DFT results

AuBiSe2 in P3m1, #156 was studied in SCAN (remark: doubtful: it includes the strain energy of another functional's geometry), where its formation energy from the elements equals 0.04 eV per atom. barium hafnium sulfide (BaHfS3) in Pm-3m, #221 was studied in r²SCAN, where its electron band mass equals 0.25 m0. Within optB88-vdW, PbMgS2 in R3m is found to have an orientationally averaged effective hole mass (harmonic average) of 0.735 m0. Ta5NbSb2 in P-4m2 (+2% biaxial strain in the (001) plane, other dimensions held) was studied in r²SCAN, where its calculated band-gap energy equals 0.00 eV.